At the DFT-r2SCAN level, Zr$_{2}$CN (R$\bar{3}$m, No. 166) shows a volume of 13 Å³ per atom. At the r2SCAN+rVV10 level, PbTiB$_{2}$O$_{6}$ (R$\bar{3}$, No. 148) shows a density of 5.49 g/cm³, an energy above competing phases of 26 meV/atom and a cohesive energy of 6.39 eV/atom. At the DFT-r2SCAN level, Au3PSe4 (P-3m1) shows a mass that the first step takes up as O2 of 2.8 %. According to r2SCAN+rVV10, MgCN$_{2}$(01$\bar{1}$2) (R$\bar{3}$m, No. 166) has a surface energy of 0.7 J/m².